Simulation summary

[r²SCAN and r²SCAN+rVV10] AlInS3 (Cmc2_1, orthorhombic): refractive index for light polarized along the a axis = 2.405, nb = 2.181, n (E ∥ c) = 2.413